Simulation summary

r²SCAN gives GaSb in F-43m (in compression along [110], other stresses relaxed) a lateral strain ε_lat parallel to [001] at 12% axial shortening of 4.8 %, a lateral strain ε_lat parallel to [001] at 14% axial shortening of 5.7 %, a lateral strain ε_lat parallel to [001] at 14.6% axial shortening of 5.5 % and a lateral strain ε_lat parallel to [001] at 16% axial shortening of 5.3 %.
r2SCAN molecular dynamics gives one impact of a neutral 50 eV Ar atom on F/Si(100) at a coverage of 13.5 atoms/nm² (starting from the clean p(2×2) buckled-dimer surface) (angle of incidence 30° (normal = 0°), 1.53 Å from F 1.0 Å above the top and 1.74 Å from F 0.9 Å above the top, 0 K, depth below the topmost host atom, negative for positions above it) (remark: one trajectory, not a mean) a distance of the incident particle from the nearest target atom 27 fs into the simulation of 1.69 angstrom, a distance of the incident particle from the nearest target atom 32.3 fs into the simulation of 1.68 angstrom, a distance of the incident particle from the nearest target atom 36.2 fs into the simulation of 1.51 angstrom, a distance of the incident particle from the nearest target atom 74.3 fs into the simulation of 2.68 angstrom, a distance of the incident particle from the nearest target atom 226.9 fs into the simulation of 2.78 angstrom and a distance of the incident particle from the nearest target atom 319.3 fs into the simulation of 2.37 angstrom.
RPBE on rescaled r2SCAN geometries gives the Ni_Mo-C_i pair in Mo in Im-3m (supercell, N_sites = 108) (remark: not checked against measurements; the interaction reaches far, so further shells and periodic images may matter; only an order of magnitude, with no vibrational entropy) a base-10 logarithm of the mass-action constant for pair formation at 100 °C (dilute solution, concentrations per host atom) of 13.4 and a base-10 logarithm of the mass-action constant for pair formation at 400 °C (dilute solution, concentrations per host atom) of 7.6.
r²SCAN predicts that an extra Ir atom in amorphous Al2SiO5 (charge +1, Fermi level at mid-gap, mean over cells' lowest sites) (remark: not checked against measurements; a learned potential made the glass) has a heat of solution relative to bulk Ir of 4.11 eV and a solution energy relative to an isolated Ir atom of -2.99 eV.
HSE06 predicts that In_Hf defect near the interface between amorphous HfO2 and the amorphous InGaZn4O7 beneath it (a-HfO2, 2.0 Å from interface 2, 8-fold O-coordinated site, E_F = VBM of a-InGaZn4O7, μ referenced to tetragonal In and hcp Hf) (remark: one site in one model; not converged with the cell's size; a hybrid's energy for a metal is a doubtful reference; not checked against measurements) has an E_form(q = -1) of 8.93 eV.
harmonic transition-state theory on r2SCAN+rVV10//rev-vdW-DF2 gives AlH(CH3)2* → AlH(CH3)* + CH3* on the (111) face of Al3Sc, Al/Sc-terminated, with 5.2 I nm⁻² preadsorbed (1.16 nm² surface supercell) (remark: the same calculation in rev-vdW-DF2 missed its lab check on clean surfaces' barriers; an adsorbed state may be short-lived; only an estimate, as no saddle converged) a log10 of the forward rate constant in s⁻¹ at 200 °C of 3.5, a log10 of the forward rate constant in s⁻¹ at 300 °C of 5.0 and a log10 of the forward rate constant in s⁻¹ at 400 °C of 6.0.
harmonic transition-state theory on r2SCAN+rVV10//rev-vdW-DF2 predicts that the reaction Al(Me-amd)Cl2* → Al(Me-amd)Cl* + Cl* on Al-terminated Ni2Al3(10-11) (Me-amd: N,N'-dimethylacetamidinate) (remark: the same calculation in rev-vdW-DF2 missed its lab check on barriers; the barrier may be far too high, as the path may not begin at the reactant's lowest pose) has a log10 of the forward rate constant in s⁻¹ at 200 °C of 6.6, a log10 of the forward rate constant in s⁻¹ at 300 °C of 8.0, a log10 of the forward rate constant in s⁻¹ at 400 °C of 8.9, a log10 of the site-normalized backward rate constant in s⁻¹ at unit coverages, 300 °C of 4.2 and a common logarithm of the reaction probability per molecule striking the surface from the gas at 300 °C of 0.0.
HSE06 predicts that a V_O carrying 2 extra H atoms near the SiO2 interface with the polar faces of Al0.25Ga0.75N (1.0 Å into a-SiO2 from interface 1, where SiO2 meets the metal-polar (0001) face of Al0.25Ga0.75N) (remark: one site in one model) has a total spin magnetic moment (q = +2) of 0.00 μB.
CCSD(T) with measured sublimation enthalpies and rev-vdW-DF2's formation energy of the solid predicts that TiSi2(s) formation via TiI4(g) + 6 SiHCl3(g) → TiSi2(s) + 4 SiCl3I(g) + 6 HCl(g) has an enthalpy of reaction at 298 K of 4.34 eV.
r²SCAN gives C-substituted GaAlAs2 (P-4m2, 6.25% of the As sublattice, dopant concentration 1.4×10²¹ cm⁻³) (ordered alloy phase, periodic dopants in the neutral charge state, undoped r2SCAN lattice vectors, spin-orbit effects omitted) (remark: the same calculation in HSE06 missed its lab check) a calculated change in E_g on adding as many holes to the undoped host in jellium of 0.026 eV, an increase in the absorption threshold energy on adding the same number of holes to the undoped host in jellium of 0.409 eV, a hole optical effective mass (undoped host, same hole concentration, jellium background) of 0.514 m_0 and an unscreened ħω_p (undoped host, same hole concentration in jellium) of 1.92 eV.
rev-vdW-DF2 gives the reaction NH* + O* → OH* + N* on Al/Cu-terminated η2-CuAl(001) (axes b < c < a) (remark: not checked against measurements) a ΔE of reaction with adsorbates at infinite separation of 0.57 eV.
PBEsol ΔSCF on r2SCAN+rVV10 geometries predicts that a C atom (bonded to O and 2 C, and to O of the surface) of intact adsorbed hexafluoroacetylacetone (enol) on amorphous HfO2 with 6.7 F per nm² (coverage 0.84 per nm²) (remark: its lab check passed, but had no case like this; one small patch, and a learned potential made the glass; the surface is metastable, as it has a lower form; a bond of the surface opens) has an E_B(C 1s) (adsorbate-free surface E_vac = 0, calibrated to one experimental line) of 294.12 eV.
ωB97M-V/SMD//B3LYP-D4 predicts that the aqueous cleavage of the Ga-N bond of GaF2(H2O)-NHGa(OH)2(H2O) (a cluster model of GaN) by H3PO4 (3 further explicit waters, etchant at 1 mol/L, a path on which the metal first binds the new group) (remark: this method missed its lab check; the metal has fewer neighbors than in many solids, so may react far more easily than its film; the metal may hold too few waters; ωB97M-V's barriers on metals are below measured ones; forms with a further bridge, which can be much lower, were left out) has an in vacuo electronic energy contribution to the free energy of activation at 25 °C of 62.4 kJ/mol, a continuum solvation correction ΔΔG_solv to the free-energy barrier at 25 °C of 11.4 kJ/mol, a ZPE contribution to ΔG‡ at 25 °C of -3.8 kJ/mol, a thermal contribution to the activation enthalpy (excluding zero-point energy) at 25 °C of -1.6 kJ/mol and an entropic component of the activation free energy (−TΔS, 25 °C) of 1.9 kJ/mol.
ωB97M-V/C-PCM//B3LYP-D4 predicts that the aqueous cleavage of the Ti-O bond of Ti(OH)3-OTi(OH)3 (a cluster model of TiO2) by H3PO4 (1 further explicit water, etchant at 1 mol/L, a path on which the metal first binds the new group) (remark: this method missed its lab check; includes the metal's uptake of water; the metal may hold too few waters; forms with a further bridge, which can be much lower, were left out) has a Gibbs free energy of association of the separated reactants into the reactant complex at 25 °C of -2.4 kJ/mol, a first transition-state free energy referenced to the reactants at infinite separation (titanium–oxygen bond formation, 25 °C) of -7.8 kJ/mol, a relative Gibbs energy of intermediate 1 (bond intact, new group other than H2O on the metal center, 25 °C, separated reactants = 0) of -46.1 kJ/mol, a free energy of the hydrogen-transfer transition state TS2 with respect to the isolated reactants at 25 °C of 11.7 kJ/mol, a free energy of intermediate 2, with the bond unbroken and a new non-aqua ligand on the metal centre, relative to the isolated reactants at 25 °C of -12.6 kJ/mol and a Gibbs energy of the third activated complex (Ti-O bond forming) minus the summed Gibbs energies of the individual reactants at 25 °C of 6.6 kJ/mol.
GGA-PBEsol predicts that the band of the antisymmetric N-H stretch of NH2 bonded to Si (the lower in wavenumber of 2 such; one mode per cell) at the reacting site after the step N-H* + SiMe3(NMe2) → N-SiMe3* + HNMe2 on amorphous Si3N4 with surface NH2 (4.3 nm⁻²) and NH (4.3 nm⁻²) (1.2 nm² supercell) (remark: such values missed their lab check in r2SCAN+rVV10; one small patch, and a learned potential made the glass; the product may have lower forms) has a harmonic frequency of 3465 cm^-1.
HSE06 predicts that a Pd substitutional on Ti (Pd_Ti) in rhombohedral BaTiO3 (Δμ_i = 0 for all elements, relative to the elemental phases) (remark: a hybrid suits this metal reservoir poorly; not checked against measurements) has a formation energy with the Fermi level at midgap of 8.96 eV, an energetically most favorable charge state, Fermi level halfway between VBM and CBM of -2 e, a defect formation energy at the valence band maximum (q = 0) of 9.39 eV and a defect formation energy at the valence band maximum (q = -2) of 13.12 eV.
r2SCAN+rVV10 gives a free-standing (100) film of 6 cation layers cut from polar orthorhombic (Pca21) HfO2 (polar axis c, 1×2 cell, bare, doped with 1 Zr for Hf per 51 Å² cell, dopants in the outermost cation layer) (remark: not checked against measurements) a mean change on doping in the bond vectors of cation layer 1, counted from the face near the dopants of 0.02 angstrom, a mean change on doping in the bond vectors of cation layer 2, counted from the face near the dopants of 0.01 angstrom, a mean change on doping in the bond vectors of cation layer 3, counted from the face near the dopants of 0.01 angstrom, a mean change on doping in the bond vectors of cation layer 4, counted from the face near the dopants of 0.01 angstrom, a mean change on doping in the bond vectors of cation layer 5, counted from the face near the dopants of 0.01 angstrom and a mean change on doping in the bond vectors of cation layer 6, counted from the face near the dopants of 0.00 angstrom.
r²SCAN gives a Ga atom (bonded to 4 O; to 5 O without the defect; 3.85 Å from the defect) at an O vacancy (charge +2; the missing O was bonded to 2 In and 2 Zn; nearest metals In at 2.0 Å, In at 2.2 Å, Zn at 2.6 Å, Zn at 2.9 Å and Zn at 3.1 Å) in amorphous In-Ga-Zn oxide (In:Ga:Zn = 3:1:1) (remark: such values missed their lab check; a learned potential made the glass; includes a lasting rearrangement of the glass) a ⁷¹Ga quadrupolar coupling constant C_Q of -30.1 MHz and an EFG tensor asymmetry of 0.77.
RPBE on r2SCAN geometries predicts that one impact of a neutral 5 eV H atom on bare MgO(100) (incident along the normal, on a line that passes 1.09 Å from O at the top and 1.11 Å from Mg at the top, slab at 0 K, at the moment of the greatest force on the projectile) (remark: not checked against measurements; one trajectory, not a mean) has an E_pot − E_pot(slab at rest, projectile at ∞) of 3.39 eV.
r²SCAN gives an In atom (bonded to 5 O and 1 H; to 5 O without the defect; 1.96 Å from the defect) at an O vacancy holding two H (charge 0; as one H on metal and a hydroxyl; the missing O was bonded to 3 In; nearest metals In at 2.0 Å, In at 2.2 Å, In at 2.3 Å, Zn at 3.0 Å and In at 3.2 Å) in InGaZnO4 (amorphous) (remark: such values missed their lab check, which had only other elements; a learned potential made the glass; includes a lasting rearrangement of the glass) a QCC C_Q for In-115 of 190 MHz and an EFG tensor asymmetry of 0.81.
LAK on r2SCAN geometries gives an O atom (bonded to 2 Ga and 1 Zn; 3.53 Å from the defect) at an O vacancy holding one H (charge -1; as H on metal; the missing O was bonded to 2 Ga and 1 Zn; nearest metals Ga at 1.6 Å, Ga at 1.6 Å, Zn at 2.3 Å, Ga at 2.9 Å and Ga at 3.1 Å) in amorphous Ga-Zn oxide (Ga:Zn = 5:1) (remark: such values missed their lab check; a learned potential made the glass; metals trap two of the electrons; the sign means little, as η is near 1) a ¹⁷O quadrupole coupling constant (C_Q) of 4.53 MHz.
rev-vdW-DF2 gives an ordered monolayer of the amine C8H19N (R-NH2 → RNH2*, R = octyl) on bare Ni(111) surface (5.5 molecules per square nanometre, with 2 in the computational cell) (remark: not every molecule is bonded to the surface) a gauche defect count of the molecular tails of 0 per cell, an average number of bonds between adsorbate and surface, N_b of 0.5 per molecule and a bond distance between the adsorbate N and the surface Ni of 2.01 angstrom.
HSE06 on r2SCAN geometries gives an In atom (neighbours O at 2.07, 2.08, 2.17, 2.23 and 2.24 Å; nearest metal Zn at 3.08 Å; 3.94 Å from the defect) at an O vacancy (charge +2; the missing O was bonded to 3 In and 1 Zn; nearest metals In at 2.0 Å, Zn at 2.3 Å, In at 2.4 Å, In at 2.7 Å and In at 3.5 Å) in amorphous In-Zn-O with In:Zn = 1:3 (remark: such values missed their lab check, which had only other elements; a learned potential made the glass; includes a lasting rearrangement of the glass; the sign means little, as η is near 1) a QCC C_Q for In-115 of 319 MHz and an EFG tensor asymmetry of 0.94.
LC-ωPBE-D3(BJ)/SMD//B3LYP-D4 predicts that aqueous-phase Si–H bond breaking induced by F⁻ in the SiH(SiH3)2–H cluster representing Si (no added explicit waters, c(etchant) = 1 mol dm⁻³, via an associative pathway) (remark: this method missed its lab check; rough, as its top isn't a saddle; with so few waters the barrier may be far off) has an effective activation Gibbs energy at 25 °C (maximum rise above the lowest preceding minimum, reactants included) of 87.7 kJ/mol and a log10(k_Eyring/s⁻¹) per bond at 25 °C with 1 mol/L etchant of -2.6.